ordered Si0.5Ge0.5SbSe3 (space group R-3), R-3 order with 100% unlike pairs by revPBE0 (remark: doubtful: it includes the strain energy of another functional's geometry) → energy relative to the R3 ordering -0.062 meV per atom